compound & symmetry & system & theory & remark & net magnetic moment μ [μB/atom] \\
\hline
PdCo2Si2 & P4/mbm & (100)-oriented surface, 6.6 Å film & WC & - & 0.2 \\
OsK2RbO4 & I-4m2 & (100)-oriented surface, 6.3 Å film & r²SCAN & - & 0.1 \\
Pt8Al & - & (100) film, about 8 Å thick ({110} on the underlying cubic axes), with Ni for the outermost Pt & v2-sregTM & - & 0.4 \\
SrCrMn2F8 & Cmmm & (100) surface, 3.5 Å film & HSE06 & not the ground state & 1.2 \\
VYGe & P4/nmm & (100)-oriented surface, 7.7 Å film & LDA & - & 0.0 \\
Cu2CoAlTi & Cmcm & - & WC & - & 0.2 \\
MnNi5 & - & (10-10) film, about 7 Å thick ({11-20} on the underlying hexagonal axes), with Co for the outermost Ni & HISS & - & 1.7 \\
NbVCo2 & P4/mmm & (110) surface, 3.9 Å film & GGA-PBEsol & doubtful & 0.0 \\
NiFeSe4 & P21/c & (010)-oriented surface, 11.6 Å film & HSE06 & doubtful: the run may have ended in a false, metastable or unconverged electronic or spin state & 0.2 \\
Ga2Mn2Si & - & film, in (0001) orientation,, about 10 Å thick (on the ordered crystal's own axes), with In for the outermost Ga & vdW-DF-cx & - & 0.8 \\
MnMgSTe & Pmc21 & - & HSE06 & - & 1.2 \\
FeIr2Rh & I4/mmm & (100) surface, 5.7 Å film & r2SCAN+rVV10 & - & 1.0 \\
CoFeSi & Pnma & - & HISS & - & 1.3 \\
Mn2Sc2CSi2 & I4/mmm & (100)-oriented surface, 3.8 Å film & GGA-PBEsol & - & 0.6 \\
AgAu4Mn & P4/mmm & (101)-oriented surface, 6.3 Å film & r2SCAN+rVV10 & not the ground state & 0.8 \\
Ni2Co6Fe & Immm & (110)-oriented surface, 9.3 Å film & r²SCAN & - & 1.7 \\